{"formula": "tetragonal AlPt3", "sg": "P4/mbm", "xc": "PBEsol", "volume [Å³/atom]": 15}
{"formula": "Ruddlesden-Popper Ni2K3F7", "case": "Se atom occupying a F lattice site (Se(F)) (site 3 of 3), 1 out of 14", "xc": "LDA", "remark": "not the ground state", "net spin moment of the cell [μB]": 7, "largest spin moment on one atom [μB]": 1.588}
{"formula": "hexagonal ZnKP", "sg": "P-6m2", "case": "(11-20)-oriented surface, film 8.1 angstroms in thickness", "xc": "HSE06", "surface energy [J/m2]": 0.5}
{"formula": "cubic Nb9Ta7", "sg": "Pm-3m", "case": "neutral vacant Ta site (Va(Ta)) (site 1 of 3), Nb-rich case, periodic cell with 32 atoms", "xc": "PET-OMAD-S (machine-learned potential)", "formation energy [eV]": 2.5}